Formula & Space group & System & Method & Remark & Overall energy of reaction per atom etched [eV] \\
\hline
amorphous AlF3 & - & reaction Al* + 3 F* + 3 Hhfac(g) → Al vacancy + Al(hfac)3(g) + 3 HF(g) at a top Al atom (originally bonded to 5 F), 1.39 nm² cell & RPBE//r2SCAN+rVV10 & r2SCAN+rVV10 missed its lab check on which materials etch; one site of one small amorphous model & 1.97 \\
HfF4(100) with one added HfF4 unit & - & reaction Hf* + 4 F* + 2 pyridine(g) → HfF4(py)2(g) (py = pyridine) at the added Hf atom (originally bonded to 6 F), 1.52 nm² cell & rev-vdW-DF2//r2SCAN+rVV10 & not checked against measurements & -0.62 \\
5-fold site on the GaF3(01-12) surface & - & reaction Ga* + 3 F* + 2 Hacac(g) → Ga vacancy + GaF(acac)2(g) + 2 HF(g) at a top Ga atom (originally bonded to 5 F), cell area 2.01 nm² & ωB97M-V//r2SCAN+rVV10 & r2SCAN+rVV10 missed its lab check on which materials etch & 3.37 \\
MgCl2(10-14) surface & - & reaction Mg* + 2 Cl* + 2 Hhfac(g) → Mg vacancy + Mg(hfac)2(g) + 2 HCl(g) at a top Mg atom (originally bonded to 5 Cl), cell area 1.56 nm² & r2SCAN+rVV10 & this method missed its lab check on which materials etch & 1.91 \\
amorphous HfO2 surface with an F coverage of 6.7 nm⁻² & - & reaction Hf* + 4 F* + 3 SiI4(g) → Hf vacancy + HfFI3(g) + 3 SiFI3(g) at a top Hf atom (originally bonded to 5 F and 1 O), cell area 1.19 nm² & rev-vdW-DF2//r2SCAN+rVV10 & r2SCAN+rVV10 missed its lab check on which materials etch; one patch of a glass that a learned potential made; the surface is metastable, as it has a lower form & 2.99 \\
fluorinated β-Ga2O3 (010) surface with an F coverage of 11.6 nm⁻² & - & reaction Ga* + 3 F* + 2 H2O(g) → Ga vacancy + GaF(OH)2(g) + 2 HF(g) at a top Ga atom (originally bonded to 3 F and 2 O), cell area 1.37 nm² & rev-vdW-DF2//r2SCAN+rVV10 & r2SCAN+rVV10 missed its lab check on which materials etch; the surface is metastable, as it has a lower form & 4.32 \\
NiCl2(10-14) surface & - & reaction Ni* + 2 Cl* + HBr(g) → Ni vacancy + NiClBr(g) + HCl(g) at a top Ni atom (originally bonded to 5 Cl), cell area 1.44 nm² & ωB97M-V//r2SCAN+rVV10 & r2SCAN+rVV10 missed its lab check on which materials etch & 3.33 \\
bulk Al2O3 & R-3c & etch reaction 1/2 Al2O3(s) + 3 HCl(g) + CO(g) → AlCl3(CO)(g) + 1.5 H2O(g) & RPBE//r2SCAN+rVV10 & only r2SCAN+rVV10 has a lab check's verdict & 0.06 \\
bulk CoCl2 & R-3m & etch reaction CoCl2(s) + TMEDA(g) → CoCl2(TMEDA)(g) (TMEDA = tetramethylethylenediamine) & rev-vdW-DF2//r2SCAN+rVV10 & only r2SCAN+rVV10 has a lab check's verdict & -0.20 \\
HfF4(100) surface & - & reaction Hf* + 4 F* + Htfac(g) → Hf vacancy + HfF3(tfac)(g) + HF(g) (tfac = trifluoroacetylacetonate) at a top Hf atom (originally bonded to 6 F), cell area 1.52 nm² & RPBE//r2SCAN+rVV10 & r2SCAN+rVV10 missed its lab check on which materials etch & 0.97 \\
bulk In2O3 & Ia-3 & etch reaction 1/2 In2O3(s) + 3 HCl(g) + TMEDA(g) → InCl3(TMEDA)(g) + 1.5 H2O(g) (TMEDA = tetramethylethylenediamine) & rev-vdW-DF2//r2SCAN+rVV10 & only r2SCAN+rVV10 has a lab check's verdict; the last uptake includes an O atom's return to its site & -2.10 \\
fluorinated (10-10)-oriented wurtzite ZnO, fluorine areal density 11.9×10¹⁴ cm⁻² & - & reaction Zn* + 2 F* + 2 Si(CH3)3(OCH3)(g) → Zn vacancy + Zn(OCH3)2(g) + 2 SiF(CH3)3(g) at a top Zn atom (originally bonded to 4 F and 1 O), cell area 1.34 nm² & ωB97M-V//r2SCAN+rVV10 & r2SCAN+rVV10 missed its lab check on which materials etch; the surface is metastable, as it has a lower form & 2.47 \\
F-terminated m-ZrO2(-111) (18.0 F nm⁻²) & - & reaction Zr* + 4 F* + 3 HI(g) → Zr vacancy + ZrFI3(g) + 3 HF(g) at a top Zr atom (originally bonded to already come out onto the surface, 6.4 Å from its site, and has 6 F), on a reconstructed surface, cell area 1.33 nm² & RPBE//r2SCAN+rVV10 & r2SCAN+rVV10 missed its lab check on which materials etch; the surface has many rebuilt forms, and lower ones may exist; the surface is metastable, as it has a lower form & 1.97 \\
ZrF4 (β polymorph), (100) surface & - & reaction Zr* + 4 F* + 2 iPrOH(g) → Zr vacancy + ZrF2(OiPr)2(g) + 2 HF(g) at a top Zr atom (originally bonded to 6 F), cell area 1.54 nm² & rev-vdW-DF2//r2SCAN+rVV10 & r2SCAN+rVV10 missed its lab check on which materials etch & 3.28 \\
Ir(111) slab with an adatom & - & reaction Ir* + 2 HCOOH(g) → Ir(HCOO)2(g) + H2(g) at the added Ir atom (originally bonded to 3 Ir), cell area 1.59 nm² & RPBE//r2SCAN+rVV10 & not checked against measurements; its electronic state is in doubt & 1.95 \\
surface-fluorinated bixbyite Y2O3(111) (F coverage: 3.1 atoms/nm²) & - & reaction Y* + 3 F* + 3 CH4(g) → Y vacancy + Y(CH3)3(g) + 3 HF(g) at a top Y atom (originally bonded to 3 O and 3 F), cell area 1.94 nm² & HSE06-D3(BJ)//r2SCAN+rVV10 & r2SCAN+rVV10 missed its lab check on which materials etch & 16.51 \\